Calculated properties

Crystal  Symmetry  System  Method  Remark  Result
clean (100) surface of TiN  -  MoO2Cl2 adsorbed on a full inhibitor layer of acetylacetone (enol) (bound by Hacac → C5H7O2* + ½ H2; 3.4 per nm²), less one molecule per cell,, lateral cell area: 1.78 nm²  r²SCAN+rVV10  not checked against measurements; it binds more strongly between the inhibitors; the adsorbed precursor is ionized, so this holds only at about one per cell  molecular ΔE_ads (negative for binding) -1.14 eV
In-Ga-Zn oxide (amorphous, 1:3:2 metal atomic ratio)  -  O atom (bonded to 1 In, 1 Ga and 2 Zn; 3.71 Å from the defect) at an O vacancy holding one H (charge +1; as H on metal; the missing O was bonded to 1 In, 1 Ga and 2 Zn; nearest metals Ga at 1.8 Å, Zn at 1.9 Å, In at 2.4 Å, Zn at 2.6 Å and Ga at 3.6 Å)  r2SCAN meta-GGA  such values missed their lab check; a learned potential made the glass  nuclear quadrupole coupling constant C_Q of ¹⁷O -2.75 MHz; quadrupolar asymmetry parameter ηQ 0.70
adsorbed Al atom on the Al termination of D0_22-ordered Al3Ta(101)  -  bulk-truncated surface, most stable termination  r²SCAN + transition-state theory with r²SCAN vibrations  this method missed its lab check on pure metals' adatoms; this ideal face wouldn't be stable in equilibrium  log10 of the surface-defect hopping diffusivity in cm²/s at 300 °C, transverse to [010] -12.7
silicon carbide (SiC)  F-43m  Al_C at the (111) CTB, rotation twin, q = -1  r2SCAN meta-GGA  -  aluminum Bader net charge at the nearest site to the fault plane 2.04 e; nearest-neighbor distance of Al on the site nearest the fault plane 2.178 Å; Bader charge on Al in the bulk-like region far from the fault 2.06 e; dNN(Al) far from the fault 2.18 Å
a free-standing (101) film of 10 cation layers cut from tetragonal (P42/nmc) HfO2  -  indexed on a 3.6 × 3.6 × 5.2 Å cell, bare  one-shot HSE06 on r²SCAN+rVV10 orbitals and geometries  this method missed its lab check; the k-mesh can miss a band edge  ionisation potential from the bulk valence band maximum averaged over the two faces 8.33 eV
*CH3C(C)CH2 → *CH3C(C)CH + *H over W(110)  -  -  harmonic transition-state theory on optB88-vdW//rev-vdW-DF2  the same calculation in rev-vdW-DF2 missed its lab check on barriers  log10 k_fwd (s⁻¹) at 200 °C 10.1; log10 k_fwd (s⁻¹) at 300 °C 10.7; log10 k_fwd (s⁻¹) at 400 °C 11.1; 300 °C reverse rate constant per site at unit coverages, log10(k/s⁻¹) 4.9
lone Zn adatom on a single pseudomorphic Zn layer supported on Cu(100)  -  -  transition-state theory on r²SCAN+rVV10  not checked against measurements; the added element's arrangement is assumed; the prefactor is assumed, and may be tenfold off; only a scale, as the barrier is under 3 kT  exchange rate per path with a surface atom at 250 °C 3.7e+11 s⁻¹; exchange rate per path with a surface atom at 400 °C 6.2e+11 s⁻¹
production of OH⁻ plus HfF3 by dissociative attachment of a free electron to vapor-phase HfF3(OH)  -  -  ωB97M-V//ωB97X-D3(BJ)  not checked against measurements  reaction threshold energy from thermochemistry at 0 K 4.10 eV
pristine molybdenum (110) substrate  -  C atom (bonded to 2 H, C and Al, and to Mo of the surface; one of 3 alike) of intact adsorbed AlEt3, coverage = 0.89/nm2  r²SCAN ΔSCF on r²SCAN+rVV10 geometries  not checked against measurements; at best metastable, as a reacted form is lower  core-level C 1s binding-energy shift (relative to C bonded to 2 H, C and Al in gaseous AlEt3, after adding the adsorbate-free surface's work function) -1.15 eV; initial-state part of the C 1s shift (relative to C bonded to 2 H, C and Al in gaseous AlEt3, after adding the adsorbate-free surface's work function) 1.64 eV; final-state (screening) part of the C 1s shift (relative to C bonded to 2 H, C and Al in gaseous AlEt3, after adding the adsorbate-free surface's work function) -2.79 eV
the aqueous cleavage of the In-O bond of [In(OH)3-OSi(OH)3]⁻ (a cluster model of a silicate of In) by HCl  -  3 further explicit waters, etchant at 1 mol/L, its parts already together, an alternative to the lowest path found, a path on which the metal first binds the new group  PBE0-D3(BJ)/SMD//B3LYP-D4  this method missed its lab check; the metal has fewer neighbors than in many solids, so may react far more easily than its film; the metal may hold too few waters; ωB97M-V's barriers on metals are below measured ones; forms with a further bridge, which can be much lower, were left out  activation free energy at 25 °C (largest rise from the reactants or any earlier minimum) 35.0 kJ/mol
zb-Al0.75Sc0.25N:Zr with Zr on 12.5% of cation sites and compensating cation vacancies on 4.17%  -  σ = 0, single SQS configuration, Al28Sc12Zr6N48  DFT (PBEsol)  not checked against measurements  unit-cell dimension a 4.585 Å
[Mn(C3H4N2)(OH)(H2O)4]⁺(aq)  -  octahedral, sextet, ligand bound by 1 ring N, protonated at ring N; ligand, in any protonation state: pyrazole  ωB97M-V/SMD//B3LYP-D4 with no outer waters  -  Mn IAO atomic charge 1.43 e; intrinsic atomic orbital charge on the pyrazole ligand 0.05 e; mean IAO fragment charge per aquo ligand 0.07 e; IAO fragment charge of the hydroxido ligand -0.77 e; maximum hydrogen IAO charge 0.429 e; Nα − Nβ on Mn 4.79
In-Ga-Zn oxide (amorphous, 1:2:1 metal atomic ratio)  -  Ga atom (bonded to 4 O; to 5 O without the defect; 2.27 Å from the defect) at an O vacancy (charge +2; the missing O was bonded to 2 Ga and 1 Zn; nearest metals Zn at 2.2 Å, Ga at 2.3 Å, Ga at 2.3 Å, Ga at 3.0 Å and Ga at 3.2 Å)  r2SCAN meta-GGA  such values missed their lab check; a learned potential made the glass  C_Q (e²qQ/h) of ⁷¹Ga 21.2 MHz; quadrupolar asymmetry parameter ηQ 0.41
a free-standing (001) film of 6 cation layers cut from polar orthorhombic (Pca21) ZrO2  -  polar axis c, 1×2 cell, with 2 × (OH⁻ added on the positive face and H⁺ added on the negative face), doped with 1 Ge for Zr per 53 Å² cell, dopants in the outermost cation layer at the polarization's negative face  r²SCAN on r²SCAN+rVV10 geometries  the same calculation in r2SCAN+rVV10 missed its lab check  segregation energy from the film's middle (negative if favorable) -1.308 eV per Ge
OH-terminated amorphous SiO2 (4.1 OH nm⁻²)  -  reaction [C5H8N2]H* + RuO4 → [C5H8N2]ORuO2(OH)* at a full inhibitor layer of 1,3-dimethylimidazol-2-ylidene (bound by IMe + H* → C5H9N2*; 0.7 per nm²), lateral cell area: 1.45 nm²  r²SCAN+rVV10  not checked against measurements; one patch of a glass that a learned potential made; the slab has a lower form  apparent barrier (transition state vs. separated reactants) 0.43 eV; barrier height measured from the adsorbed state 1.12 eV; reaction energy before product desorption, relative to the separated reactants -1.96 eV
amorphous HfO2 and amorphous SiO2 between TiN(001) electrodes with 1.7 more O per nm²  -  O atom (bonded to 3 Hf at 2.05 to 2.25 Å; 2.9 Å from the defect's centre; 4.3 Å into the amorphous HfO2 from the electrode's outer plane) at interstitial O (2.0 Å into the amorphous HfO2 from the electrode's outer plane) in a stack  r²SCAN ΔSCF  atoms' shifts narrowly missed their lab check; one small model of the interface; includes a wider rearrangement of the stack; atoms move off their sites  change in the same atom's O 1s binding energy on introducing the defect -0.22 eV
In-Ga-Zn oxide (amorphous, 2:2:1 metal atomic ratio)  -  O atom (bonded to 2 In and 1 Ga; 3.27 Å from the defect) at interstitial H (charge +1; as a hydroxyl; nearest metals Zn at 2.5 Å, Zn at 2.6 Å, Ga at 2.7 Å, In at 2.7 Å and In at 2.9 Å)  r2SCAN meta-GGA  such values missed their lab check; a learned potential made the glass  nuclear quadrupole coupling constant C_Q of ¹⁷O 4.04 MHz; quadrupolar asymmetry parameter ηQ 0.68
aluminum nitride (AlN)  -  vacancy–hydrogen complex (V_{N}–H_{i}), charge +1, spin 1/2, about C1 symmetry, nucleus: Al with 3 N at 1.85 to 1.89 Å, 3.17 Å from the atom with the most spin  PBEsol on HSE06 geometries  this charge is never the stable one; the isotropic part lacks core polarization  isotropic component of the aluminum-27 hyperfine interaction 222 MHz; b(²⁷Al) = (A∥ − A_iso)/2 19.5 MHz
bare β-Si3N4(0001)  -  C atom (bonded to 3 H, and to Si of the surface) of intact adsorbed InMe3, coverage 0.67 per nm²  HSE06 ΔSCF on r²SCAN+rVV10 geometries  its lab check passed, but had no case like this; the surface is metastable, as it has a lower form; partly dissociated, with a bond stretched by over 18%; at best metastable, as a reacted form is lower  C 1s core-level binding energy (CLBE, from the surface's pre-adsorption vacuum level, aligned to one measured peak) 289.71 eV
gaseous Ru(NMe2)⁺  -  quintet, cation of: (dimethylamido)ruthenium  ωB97X-D3(BJ)  a ground state's spin is unsure  Hirshfeld atomic charge of Ru 0.75 e; q_Hirshfeld(NMe2) 0.25 e; Hirshfeld Nα − Nβ for the Ru atom 3.20; Hirshfeld spin population of the NMe2 group 0.80
In-Ga-Zn oxide (amorphous, 1:1:4 metal atomic ratio)  -  Ga atom (bonded to 4 O; 3.14 Å from the defect) at an O vacancy holding one H (charge -1; as H on metal; the missing O was bonded to 2 Ga and 1 Zn; nearest metals Ga at 1.8 Å, Zn at 1.9 Å, Ga at 2.7 Å, Ga at 3.1 Å and Ga at 3.4 Å)  LAK on r²SCAN geometries  such values missed their lab check; a learned potential made the glass; it may ionize in a larger cell; metals trap two of the electrons, and in HSE06 such forms are almost never as stable as charge +1  C_Q (e²qQ/h) of ⁷¹Ga -9.3 MHz
underdense amorphous InGaZnO4 of density 5.53 g/cm³  -  In atom (bonded to 5 O; to 6 O without the defect; 2.52 Å from the defect) at an O vacancy (charge 0; the missing O was bonded to 4 In; nearest metals In at 2.0 Å, In at 2.1 Å, In at 2.5 Å, In at 2.5 Å and Ga at 3.5 Å)  LAK on r²SCAN geometries  such values missed their lab check, which had only other elements; a learned potential made the glass  nuclear quadrupole interaction constant C_Q(¹¹⁵In) 237 MHz
antipolar orthorhombic (Pbca) Hf0.5Zr0.5O2 with Si on 6.25% of the cation sites  -  clamped to the polar phase's (001) plane at -2% biaxial strain, in its own lowest orientation, one quasi-random Hf15Zr15Si2O64 cell  r²SCAN+rVV10  not checked against measurements  smallest pseudocubic lattice constant 4.922 Å; median of the three pseudocubic lattice parameters 5.095 Å; maximum pseudocubic lattice parameter 5.188 Å
the reaction Al(CH3)2* + ScCl3* → Al(CH3)2Cl* + ScCl2* on Al/Sc-terminated Al3Sc(111)  -  -  rev-vdW-DF2  this method missed its lab check; the saddle is only one stage's, and another may be higher; DFT didn't follow the whole path  Ea relative to separately adsorbed reactants 1.07 eV